amorphous multicomponent oxide with In, Ga and Zn cations in a mole ratio of 2:1:2, O atom (of a hydroxyl; neighbours Ga at 1.88 Å (which has 4 O), Zn at 2.03 Å (4 O), Zn at 2.14 Å (6 O); H at 1.020 Å; 1.02 Å from the defect) at interstitial H (charge +1; as a hydroxyl; nearest metals Ga at 2.3 Å, Ga at 2.3 Å, Zn at 2.7 Å, In at 2.8 Å and Zn at 3.0 Å), broadened by 1 eV, energy scale aligned to the experimental peak of ZnO by r2SCAN with half a core hole (remark: not checked against measurements; a learned potential made the glass) => oxygen K-edge photoabsorption cross section at peak 1 of 4 1.22 Mb, σ_peak (O K-edge, 2nd of 4 peaks) 1.28 Mb, absolute height of the 3rd of 4 oxygen K-edge absorption peaks 1.12 Mb, absolute height of the 4th of 4 oxygen K-edge XAS peaks 0.53 Mb
amorphous multicomponent oxide with In, Ga and Zn cations in a mole ratio of 1:2:1, O atom (neighbours Ga at 1.87 Å (which has 5 O), Zn at 1.92 Å (4 O), In at 2.04 Å (5 O); 2.71 Å from the defect) at an O vacancy (charge 0; the missing O was bonded to 1 In and 2 Ga; nearest metals In at 1.6 Å, Ga at 1.7 Å, Ga at 2.1 Å, Ga at 3.5 Å and Ga at 3.7 Å), broadened by 1 eV, energy scale aligned to the experimental peak of ZnO by LAK with a full core hole on r2SCAN geometries (remark: not checked against measurements; a learned potential made the glass) => oxygen K-edge photoabsorption cross section at peak 1 of 2 0.80 Mb, σ_peak (O K-edge, 2nd of 2 peaks) 0.76 Mb
amorphous multicomponent oxide with In, Ga and Zn cations in a mole ratio of 3:1:1, O atom (of a hydroxyl; neighbours Ga at 2.15 Å (which has 5 O), In at 2.16 Å (5 O); H at 0.967 Å; 0.97 Å from the defect) at interstitial H (charge +1; as a hydroxyl; nearest metals Ga at 2.6 Å, In at 2.6 Å, In at 2.6 Å, In at 3.0 Å and Zn at 3.2 Å), broadened by 1 eV, energy scale aligned to the experimental peak of ZnO by LAK with a full core hole on r2SCAN geometries (remark: not checked against measurements; a learned potential made the glass) => oxygen K-edge photoabsorption cross section at peak 1 of 2 1.11 Mb, σ_peak (O K-edge, 2nd of 2 peaks) 0.68 Mb
amorphous multicomponent oxide with In, Ga and Zn cations in a mole ratio of 1:1:2, O atom (neighbours Ga at 1.88 Å (which has 5 O), Zn at 1.92 Å (4 O), In at 2.10 Å (5 O)), quenched structure 1, no defects, broadening of 1 eV, energy axis shifted so the ZnO peak matches experiment by LAK with a full core hole on r2SCAN geometries (remark: not checked against measurements; a learned potential made the glass) => oxygen K-edge photoabsorption cross section at peak 1 of 5 0.92 Mb, σ_peak (O K-edge, 2nd of 5 peaks) 0.65 Mb, absolute height of the 3rd of 5 oxygen K-edge absorption peaks 0.54 Mb, absolute height of the 4th of 5 oxygen K-edge XAS peaks 0.77 Mb, absolute height of the 5th of 5 oxygen K-edge XAS peaks 0.57 Mb
amorphous In-Ga-Zn oxide (In:Ga:Zn = 10:1:1), O atom (neighbours Ga at 1.89 Å (which has 4 O), Zn at 2.17 Å (4 O), In at 2.18 Å (5 O), In at 2.32 Å (5 O); 2.42 Å from the defect) at an O vacancy (charge +2; the missing O was bonded to 2 In, 1 Ga and 1 Zn; nearest metals Zn at 1.9 Å, In at 2.3 Å, In at 2.5 Å, Ga at 2.5 Å and Ga at 3.6 Å), 1 eV broadening, energy scale calibrated to ZnO's measured peak by r2SCAN with a full core hole (remark: not checked against measurements; a learned potential made the glass) => oxygen K-edge photoabsorption cross section at peak 1 of 3 1.04 Mb, σ_peak (O K-edge, 2nd of 3 peaks) 0.95 Mb, absolute height of the 3rd of 3 oxygen K-edge absorption peaks 0.54 Mb
amorphous In-Ga oxide (In:Ga = 1:1), O atom (neighbours Ga at 1.84 Å (which has 4 O), Ga at 1.88 Å (5 O), In at 2.24 Å (5 O); 3.86 Å from the defect) at an O vacancy (charge +2; the missing O was bonded to 2 In and 1 Ga; nearest metals In at 2.1 Å, In at 2.7 Å, Ga at 3.0 Å, Ga at 3.1 Å and Ga at 3.2 Å), 1 eV broadening, energy scale calibrated to ZnO's measured peak by r2SCAN with a full core hole (remark: not checked against measurements; a learned potential made the glass; includes a lasting rearrangement of the glass) => oxygen K-edge photoabsorption cross section at peak 1 of 3 1.06 Mb, σ_peak (O K-edge, 2nd of 3 peaks) 0.86 Mb, absolute height of the 3rd of 3 oxygen K-edge absorption peaks 0.38 Mb
amorphous multicomponent oxide with In, Ga and Zn cations in a mole ratio of 5:1:3, O atom (neighbours Ga at 1.84 Å (which has 4 O), In at 2.18 Å (6 O), In at 2.20 Å (6 O), Zn at 2.21 Å (4 O)), quenched structure 1, no defects, broadening of 1 eV, energy axis shifted so the ZnO peak matches experiment by r2SCAN with a full core hole (remark: not checked against measurements; a learned potential made the glass) => oxygen K-edge photoabsorption cross section at peak 1 of 2 1.29 Mb, σ_peak (O K-edge, 2nd of 2 peaks) 0.70 Mb
amorphous multicomponent oxide with In, Ga and Zn cations in a mole ratio of 1:1:4, O atom (of a hydroxyl; neighbours Ga at 1.92 Å (which has 4 O), Zn at 2.09 Å (4 O), Zn at 2.14 Å (4 O); H at 1.004 Å; 1.0 Å from the defect) at interstitial H (charge +1; as a hydroxyl; nearest metals Ga at 2.5 Å, Zn at 2.5 Å, Zn at 2.5 Å, Zn at 2.6 Å and Zn at 2.9 Å), broadened by 1 eV, energy scale aligned to the experimental peak of ZnO by r2SCAN with a full core hole (remark: not checked against measurements; a learned potential made the glass) => oxygen K-edge photoabsorption cross section at peak 1 of 2 1.44 Mb, σ_peak (O K-edge, 2nd of 2 peaks) 1.43 Mb
a-InZnO (In:Zn = 1:1), O atom (neighbours Zn at 1.85 Å (which has 4 O), In at 2.13 Å (6 O), In at 2.19 Å (6 O); 3.82 Å from the defect) at an O vacancy (charge 0; the missing O was bonded to 4 In; nearest metals In at 1.7 Å, In at 2.2 Å, In at 2.3 Å, In at 2.6 Å and Zn at 3.1 Å), broadened by 1 eV, energy scale aligned to the experimental peak of ZnO by r2SCAN with a full core hole (remark: not checked against measurements; a learned potential made the glass; includes a lasting rearrangement of the glass) => oxygen K-edge photoabsorption cross section at peak 1 of 4 0.89 Mb, σ_peak (O K-edge, 2nd of 4 peaks) 0.56 Mb, absolute height of the 3rd of 4 oxygen K-edge absorption peaks 0.63 Mb, absolute height of the 4th of 4 oxygen K-edge XAS peaks 0.46 Mb
amorphous InGaZnO4 of low density (4.75 g/cm³), O atom (neighbours Zn at 1.94 Å (which has 3 O), Zn at 2.06 Å (3 O), In at 2.20 Å (5 O), In at 2.21 Å (5 O); 2.78 Å from the defect) at an O vacancy (charge +2; the missing O was bonded to 1 In and 3 Zn; nearest metals In at 2.0 Å, Zn at 2.0 Å, Zn at 2.3 Å, Zn at 3.1 Å and Zn at 3.2 Å), 1 eV broadening, energy scale calibrated to ZnO's measured peak by r2SCAN with a full core hole (remark: not checked against measurements; a learned potential made the glass) => oxygen K-edge photoabsorption cross section at peak 1 of 3 1.09 Mb, σ_peak (O K-edge, 2nd of 3 peaks) 0.88 Mb, absolute height of the 3rd of 3 oxygen K-edge absorption peaks 0.41 Mb
amorphous multicomponent oxide with In, Ga and Zn cations in a mole ratio of 1:3:6, O atom (of a hydroxyl; neighbours Ga at 1.86 Å (which has 4 O), Zn at 1.91 Å (4 O); H at 1.005 Å; 1.0 Å from the defect) at interstitial H (charge +1; as a hydroxyl; nearest metals Zn at 2.4 Å, Ga at 2.5 Å, Zn at 2.6 Å, Zn at 2.8 Å and Zn at 2.9 Å), broadened by 1 eV, energy scale aligned to the experimental peak of ZnO by r2SCAN with half a core hole (remark: not checked against measurements; a learned potential made the glass) => oxygen K-edge photoabsorption cross section at peak 1 of 2 1.55 Mb, σ_peak (O K-edge, 2nd of 2 peaks) 0.56 Mb
amorphous multicomponent oxide with In, Ga and Zn cations in a mole ratio of 4:1:1, O atom (neighbours In at 2.03 Å (which has 5 O), In at 2.09 Å (5 O), In at 2.19 Å (6 O); 2.68 Å from the defect) at an O vacancy (charge +2; the missing O was bonded to 3 In and 1 Ga; nearest metals Ga at 2.1 Å, In at 2.5 Å, In at 2.5 Å, In at 2.6 Å and Zn at 2.8 Å), broadened by 1 eV, energy scale aligned to the experimental peak of ZnO by r2SCAN with half a core hole (remark: not checked against measurements; a learned potential made the glass) => oxygen K-edge photoabsorption cross section at peak 1 of 2 0.73 Mb, σ_peak (O K-edge, 2nd of 2 peaks) 1.03 Mb